Calculated properties

| Compound | Space group | Functional | Result |
|---|---|---|---|
| YZnTe2 | No. 38 | r2SCAN+rVV10 | distance between the nearest zinc and tellurium atoms 2.67 Å; distance between the nearest yttrium and tellurium atoms 3.09 Å |
| Y6RhPd2 | No. 14 | DFT-r2SCAN | distance between the nearest yttrium and rhodium atoms 2.69 Å; distance between the nearest yttrium and palladium atoms 2.86 Å |
| Rb2CrI6 | No. 225 | r2SCAN+U+rVV10 | distance between the nearest chromium and iodine atoms 2.73 Å; distance between the nearest rubidium and iodine atoms 3.95 Å |
| CaMg2Cu9 | No. 166 | DFT-r2SCAN | d_NN(Cu–Cu) 2.44 Å; distance between the nearest magnesium and copper atoms 2.86 Å; distance between the nearest calcium and copper atoms 2.88 Å |
| Sc2FeAl3 | No. 194 | DFT-r2SCAN | distance between the nearest iron and aluminum atoms 2.60 Å; distance between the nearest scandium and aluminum atoms 3.01 Å |
| Mg6CuZn | No. 139 | DFT-r2SCAN | distance between the nearest magnesium and copper atoms 2.76 Å; distance between the nearest magnesium and zinc atoms 2.76 Å; d_NN(Mg–Mg) 3.15 Å |
| Ti2VCo | P4/mmm | DFT-r2SCAN | distance between the nearest titanium and cobalt atoms 2.61 Å; distance between the nearest titanium and vanadium atoms 2.71 Å |
| Zr4CO | No. 10 | DFT-r2SCAN | distance between the nearest zirconium and carbon atoms 2.27 Å; distance between the nearest zirconium and oxygen atoms 2.32 Å |
| LaNi2GaSn | No. 129 | DFT-r2SCAN | distance between the nearest nickel and gallium atoms 2.44 Å; distance between the nearest nickel and tin atoms 2.54 Å; distance between the nearest lanthanum and gallium atoms 3.27 Å |
| ScVCl6 | No. 15 | r2SCAN+U+rVV10 | distance between the nearest vanadium and chlorine atoms 2.39 Å; distance between the nearest scandium and chlorine atoms 2.48 Å |
| C15 EuPd2 | - | DFT-r2SCAN | d_NN(Pd–Pd) 2.74 Å; distance between the nearest europium and palladium atoms 3.22 Å |
| Ca4Al6O12Te | I-43m | DFT-r2SCAN | distance between the nearest aluminum and oxygen atoms 1.75 Å; distance between the nearest calcium and oxygen atoms 2.28 Å; distance between the nearest calcium and tellurium atoms 3.12 Å |
| Rh9IrZn2 | No. 123 | DFT-r2SCAN | distance between the nearest rhodium and iridium atoms 2.67 Å; d_NN(Rh–Rh) 2.67 Å; distance between the nearest rhodium and zinc atoms 2.67 Å |
| Pu2Ni4GaSi3 | No. 115 | DFT-r2SCAN | distance between the nearest nickel and silicon atoms 2.29 Å; distance between the nearest nickel and gallium atoms 2.36 Å; distance between the nearest plutonium and silicon atoms 3.04 Å |
| CsRhP2S7 | No. 5 | r2SCAN+rVV10 | distance between the nearest phosphorus and sulfur atoms 2.01 Å; distance between the nearest rhodium and sulfur atoms 2.38 Å; distance between the nearest cesium and sulfur atoms 3.51 Å |
| K2PuF7 | No. 15 | r2SCAN+U | distance between the nearest plutonium and fluorine atoms 2.13 Å; distance between the nearest potassium and fluorine atoms 2.65 Å |
| RaSbO2Br | No. 63 | DFT-r2SCAN | distance between the nearest antimony and oxygen atoms 2.09 Å; distance between the nearest radium and oxygen atoms 2.82 Å; distance between the nearest radium and bromine atoms 3.36 Å |
| MnRh2Cu | No. 123 | DFT-r2SCAN | distance between the nearest manganese and rhodium atoms 2.62 Å; distance between the nearest rhodium and copper atoms 2.62 Å |
| ZnIn2Te2S2 | No. 5 | r2SCAN+rVV10 | distance between the nearest zinc and sulfur atoms 2.37 Å; distance between the nearest indium and sulfur atoms 2.50 Å; distance between the nearest zinc and tellurium atoms 2.65 Å |
| SrMg2Au2Zn2 | No. 166 | DFT-r2SCAN | distance between the nearest gold and zinc atoms 2.62 Å; distance between the nearest magnesium and gold atoms 2.76 Å; distance between the nearest strontium and magnesium atoms 3.41 Å |
| VI2·2H2O | P-1 | r2SCAN+U+rVV10 | distance between the nearest oxygen and hydrogen atoms 0.97 Å; distance between the nearest vanadium and oxygen atoms 2.13 Å; distance between the nearest hydrogen and iodine atoms 2.59 Å |
| BaMn8O16 | No. 13 | r2SCAN+U | distance between the nearest manganese and oxygen atoms 1.82 Å; distance between the nearest barium and oxygen atoms 2.85 Å |
| Y3Ni4Zn2 | C2/m | DFT-r2SCAN | distance between the nearest nickel and zinc atoms 2.42 Å; distance between the nearest yttrium and nickel atoms 2.74 Å |
| MoCrAs2 | No. 44 | DFT-r2SCAN | distance between the nearest chromium and arsenic atoms 2.50 Å; distance between the nearest molybdenum and arsenic atoms 2.53 Å |
| SrAg2MnCl6 | No. 148 | r2SCAN+U+rVV10 | distance between the nearest manganese and chlorine atoms 2.54 Å; distance between the nearest silver and chlorine atoms 2.64 Å; distance between the nearest strontium and chlorine atoms 2.88 Å |
| C16H16N2 | No. 9 | r2SCAN+rVV10 | distance between the nearest carbon and hydrogen atoms 1.08 Å; distance between the nearest carbon and nitrogen atoms 1.29 Å; d_NN(C–C) 1.38 Å |
| Rb2CaMnF6 | No. 225 | r2SCAN+U | distance between the nearest manganese and fluorine atoms 2.12 Å; distance between the nearest calcium and fluorine atoms 2.23 Å; distance between the nearest rubidium and fluorine atoms 3.07 Å |
| Ca2RhIn8 | P4/mmm | DFT-r2SCAN | distance between the nearest rhodium and indium atoms 2.76 Å; d_NN(In–In) 2.97 Å; distance between the nearest calcium and indium atoms 3.25 Å |
| HfCo3Si2 | No. 191 | DFT-r2SCAN | distance between the nearest cobalt and silicon atoms 2.27 Å; distance between the nearest hafnium and silicon atoms 2.85 Å |
| Ag4SbSe4 | No. 12 | r2SCAN+rVV10 | distance between the nearest silver and selenium atoms 2.55 Å; distance between the nearest antimony and selenium atoms 2.81 Å |
| CaScZn2 | No. 123 | DFT-r2SCAN | distance between the nearest calcium and zinc atoms 3.01 Å; distance between the nearest scandium and zinc atoms 3.01 Å |
| Cs5PtO2Se | No. 123 | r2SCAN+rVV10 | distance between the nearest platinum and oxygen atoms 1.93 Å; distance between the nearest cesium and oxygen atoms 2.86 Å; distance between the nearest cesium and selenium atoms 3.87 Å |